Simulation summary

* L21-AlTiNi₂: r²SCAN resistivity at 300 K of a square wire 8 nm wide in r2SCAN, with any correction for spin-orbit coupling 48.3 μΩ cm, Drude lifetime of the electrons at 300 K in r2SCAN, with any correction for spin-orbit coupling 6.2 fs, phonon-limited resistivity at 77 K by Ziman's formula 7.60 μΩ cm, plasma energy in r2SCAN, with any correction for spin-orbit coupling 4.35 eV, rise of the phonon-limited resistivity with temperature at 300 K in r2SCAN, with any correction for spin-orbit coupling 0.354 % per K, ratio of the highest to the lowest resistivity by direction in r2SCAN, with any correction for spin-orbit coupling 1.00
* tetragonal Ag₄Mg₄Ba₅ (#87): r²SCAN resistivity at 300 K of a square wire 8 nm wide in r2SCAN, with any correction for spin-orbit coupling 56.9 μΩ cm, Drude lifetime of the electrons at 300 K 8.5 fs, phonon-limited resistivity at 77 K by Ziman's formula in r2SCAN, with any correction for spin-orbit coupling 16.26 μΩ cm, plasma energy in r2SCAN 2.77 eV, rise of the phonon-limited resistivity with temperature at 300 K in r2SCAN, with any correction for spin-orbit coupling 0.343 % per K, ratio of the highest to the lowest resistivity by direction in r2SCAN, with any correction for spin-orbit coupling 2.27
* Sc3Se2S2 (R-3m), spin-orbit: if heavy: r²SCAN resistivity at 300 K of a square wire 8 nm wide in r2SCAN, with any correction for spin-orbit coupling 85.7 μΩ cm
* trigonal Zr₆N (#162): r²SCAN resistivity at 300 K of a square wire 8 nm wide in r2SCAN, with any correction for spin-orbit coupling 100.4 μΩ cm, Drude lifetime of the electrons at 300 K in r2SCAN, with any correction for spin-orbit coupling 8.9 fs, phonon-limited resistivity at 77 K by Ziman's formula 13.98 μΩ cm, plasma energy in r2SCAN, with any correction for spin-orbit coupling 2.47 eV, rise of the phonon-limited resistivity with temperature at 300 K in r2SCAN, with any correction for spin-orbit coupling 0.364 % per K, ratio of the highest to the lowest resistivity by direction in r2SCAN, with any correction for spin-orbit coupling 1.24
* orthorhombic Ti₃B₄ (#71): r²SCAN resistivity at 300 K of a square wire 8 nm wide in r2SCAN, with any correction for spin-orbit coupling 15.8 μΩ cm, Drude lifetime of the electrons at 300 K in r2SCAN, with any correction for spin-orbit coupling 22.7 fs, phonon-limited resistivity at 77 K by Ziman's formula in r2SCAN, with any correction for spin-orbit coupling 0.44 μΩ cm, plasma energy in r2SCAN, with any correction for spin-orbit coupling 4.07 eV, rise of the phonon-limited resistivity with temperature at 300 K in r2SCAN, with any correction for spin-orbit coupling 0.505 % per K, ratio of the highest to the lowest resistivity by direction 2.27
* orthorhombic CuBa₂S₃ (#71): r²SCAN resistivity at 300 K of a square wire 8 nm wide in r2SCAN, with any correction for spin-orbit coupling 24.0 μΩ cm, Drude lifetime of the electrons at 300 K in r2SCAN, with any correction for spin-orbit coupling 15.5 fs, phonon-limited resistivity at 77 K by Ziman's formula in r2SCAN, with any correction for spin-orbit coupling 9.44 μΩ cm, plasma energy in r2SCAN, with any correction for spin-orbit coupling 2.30 eV, rise of the phonon-limited resistivity with temperature at 300 K 0.361 % per K, ratio of the highest to the lowest resistivity by direction in r2SCAN, with any correction for spin-orbit coupling 162.29
* Sc6AsS3 (C2/m), spin-orbit: if heavy: r²SCAN resistivity at 300 K of a square wire 8 nm wide in r2SCAN, with any correction for spin-orbit coupling 54.3 μΩ cm
* V2GaC (P63/mmc): r²SCAN resistivity at 300 K of a square wire 8 nm wide in r2SCAN, with any correction for spin-orbit coupling 26.8 μΩ cm, Drude lifetime of the electrons at 300 K in r2SCAN, with any correction for spin-orbit coupling 14.0 fs, phonon-limited resistivity at 77 K by Ziman's formula in r2SCAN, with any correction for spin-orbit coupling 1.72 μΩ cm, plasma energy in r2SCAN 4.00 eV, rise of the phonon-limited resistivity with temperature at 300 K in r2SCAN, with any correction for spin-orbit coupling 0.437 % per K, ratio of the highest to the lowest resistivity by direction in r2SCAN, with any correction for spin-orbit coupling 2.46
* tetragonal PdLi₂H₂ (#139): r²SCAN resistivity at 300 K of a square wire 8 nm wide in r2SCAN, with any correction for spin-orbit coupling 26.5 μΩ cm, Drude lifetime of the electrons at 300 K in r2SCAN, with any correction for spin-orbit coupling 42.7 fs, phonon-limited resistivity at 77 K by Ziman's formula 0.79 μΩ cm, plasma energy in r2SCAN, with any correction for spin-orbit coupling 3.25 eV, rise of the phonon-limited resistivity with temperature at 300 K in r2SCAN, with any correction for spin-orbit coupling 0.559 % per K, ratio of the highest to the lowest resistivity by direction in r2SCAN, with any correction for spin-orbit coupling 18.30
* Ti2Rh6H (Fm-3m): r²SCAN resistivity at 300 K of a square wire 8 nm wide in r2SCAN, with any correction for spin-orbit coupling 18.9 μΩ cm, Drude lifetime of the electrons at 300 K in r2SCAN, with any correction for spin-orbit coupling 14.7 fs, phonon-limited resistivity at 77 K by Ziman's formula in r2SCAN, with any correction for spin-orbit coupling 1.30 μΩ cm, plasma energy in r2SCAN, with any correction for spin-orbit coupling 5.68 eV, rise of the phonon-limited resistivity with temperature at 300 K in r2SCAN, with any correction for spin-orbit coupling 0.379 % per K, ratio of the highest to the lowest resistivity by direction in r2SCAN, with any correction for spin-orbit coupling 1.00
* tetragonal InNiMg₄ (#123), spin-orbit: if heavy: r²SCAN resistivity at 300 K of a square wire 8 nm wide in r2SCAN, with any correction for spin-orbit coupling 14.1 μΩ cm
* orthorhombic AlZn₃Sr₃ (#63), spin-orbit: if heavy: r²SCAN resistivity at 300 K of a square wire 8 nm wide in r2SCAN, with any correction for spin-orbit coupling 47.5 μΩ cm
* La3ZnO (Imma): r²SCAN resistivity at 300 K of a square wire 8 nm wide in r2SCAN, with any correction for spin-orbit coupling 113.3 μΩ cm, Drude lifetime of the electrons at 300 K in r2SCAN, with any correction for spin-orbit coupling 5.9 fs, phonon-limited resistivity at 77 K by Ziman's formula in r2SCAN, with any correction for spin-orbit coupling 20.66 μΩ cm, plasma energy in r2SCAN, with any correction for spin-orbit coupling 2.93 eV, rise of the phonon-limited resistivity with temperature at 300 K 0.347 % per K, ratio of the highest to the lowest resistivity by direction in r2SCAN, with any correction for spin-orbit coupling 1.17
* tetragonal TiSc₄N₅ (#139): r²SCAN resistivity at 300 K of a square wire 8 nm wide in r2SCAN, with any correction for spin-orbit coupling 51.5 μΩ cm, Drude lifetime of the electrons at 300 K in r2SCAN, with any correction for spin-orbit coupling 12.5 fs, phonon-limited resistivity at 77 K by Ziman's formula in r2SCAN, with any correction for spin-orbit coupling 2.53 μΩ cm, plasma energy in r2SCAN, with any correction for spin-orbit coupling 3.57 eV, rise of the phonon-limited resistivity with temperature at 300 K 0.444 % per K, ratio of the highest to the lowest resistivity by direction in r2SCAN, with any correction for spin-orbit coupling 2.06
* Ca2PdZn2 (Immm): r²SCAN resistivity at 300 K of a square wire 8 nm wide in r2SCAN, with any correction for spin-orbit coupling 27.3 μΩ cm, Drude lifetime of the electrons at 300 K in r2SCAN, with any correction for spin-orbit coupling 10.8 fs, phonon-limited resistivity at 77 K by Ziman's formula in r2SCAN, with any correction for spin-orbit coupling 3.76 μΩ cm, plasma energy in r2SCAN, with any correction for spin-orbit coupling 4.79 eV, rise of the phonon-limited resistivity with temperature at 300 K 0.350 % per K, ratio of the highest to the lowest resistivity by direction in r2SCAN, with any correction for spin-orbit coupling 1.88
* monoclinic Sc₈As₄S₃ (#12): r²SCAN resistivity at 300 K of a square wire 8 nm wide in r2SCAN, with any correction for spin-orbit coupling 66.6 μΩ cm, Drude lifetime of the electrons at 300 K 12.5 fs, phonon-limited resistivity at 77 K by Ziman's formula in r2SCAN, with any correction for spin-orbit coupling 4.98 μΩ cm, plasma energy in r2SCAN 2.95 eV, rise of the phonon-limited resistivity with temperature at 300 K in r2SCAN, with any correction for spin-orbit coupling 0.384 % per K, ratio of the highest to the lowest resistivity by direction in r2SCAN, with any correction for spin-orbit coupling 1.10